Computed values

We ran r2SCAN on Ca3TaO6 (R-3) and found that its N(EF) with SOC is 0.76 per eV per atom and its E_coh (SOC) is 6.14 eV/atom.
We ran r2SCAN on V3IrN (Cmcm) and found that its N(EF) with SOC is 0.77 per eV per atom and its E_coh (SOC) is 5.86 eV/atom.
When Sr3Pd4Sn2As2 (P-3m1) is calculated with r2SCAN, the N(EF) with SOC is 0.27 per eV per atom.
When Th3AgC (Cmcm) is calculated with r2SCAN, the N(EF) with SOC is 0.80 per eV per atom.
We ran r2SCAN on Y5Rh2Sb (I4/mcm) and found that its N(EF) with SOC is 0.87 per eV per atom.
When YScIrAg (F-43m) is calculated with r2SCAN, the N(EF) with SOC is 0.53 per eV per atom.
We ran r2SCAN on CeU3Pu2N6 (C2/m) and found that its N(EF) with SOC is 0.81 per eV per atom.
When Pd6AuZn (C2/m) is calculated with r2SCAN, the N(EF) with SOC is 0.93 per eV per atom.
We ran r2SCAN on V4RuIr3 (Pmc21) and found that its N(EF) with SOC is 0.37 per eV per atom and its E_coh (SOC) is 6.01 eV/atom.
We ran r2SCAN on FeNiPt2 (P4/mmm) and found that its N(EF) with SOC is 0.53 per eV per atom and its E_coh (SOC) is 5.16 eV/atom.
When SrCaSn2 (Pmc2_1) is calculated with r2SCAN, the N(EF) with SOC is 0.38 per eV per atom.
We ran r2SCAN on Sc4AuAlC2 (P-6m2) and found that its N(EF) with SOC is 0.40 per eV per atom.